Calculations on Ca2Ag3Sn (space group Fmmm) with DFT (r2SCAN) yield an unscreened intraband plasma energy of 3.90 eV, a smallest principal value of unscreened ħω_p of 3.45 eV, a lowest bulk plasmon energy of 10.51 eV, a quasi-static Q_LSPR (−ε1/ε2) at 633 nm of 0.55, an absorptance averaged over the solar spectrum in the opaque limit of 35 % and a visible light transmittance of a 10 nm film of 36 %.
Calculations on Cs2RbCu2F7 (space group I4/mmm) with r²SCAN+U yield a closest Cu–F contact distance of 1.89 Å, a closest Rb–F contact distance of 2.88 Å and a closest Cs–F contact distance of 2.97 Å.